ordered Sn₀.₂Si₀.₈C in P3m1 was studied in DFT (PBE) (remark: without LO-TO splitting), where its highest phonon wavenumber at q = 0 (without LO–TO splitting) equals 902 1/cm.
Li2VNbO6 in P4/m was studied in DFT (PBEsol) (remark: without LO-TO splitting), where its highest phonon wavenumber at q = 0 (without LO–TO splitting) equals 846 1/cm.
CaBrCl in P2/m ((001) in-plane biaxial strain of -2.4%) was studied in DFT (PBEsol) (remark: without LO-TO splitting), where its highest phonon wavenumber at q = 0 (without LO–TO splitting) equals 239 1/cm.
CaFCl in P6₃/mmc ((11-20) in-plane biaxial strain of +2%) was studied in DFT (PBE) (remark: without LO-TO splitting), where its highest phonon wavenumber at q = 0 (without LO–TO splitting) equals 321 1/cm.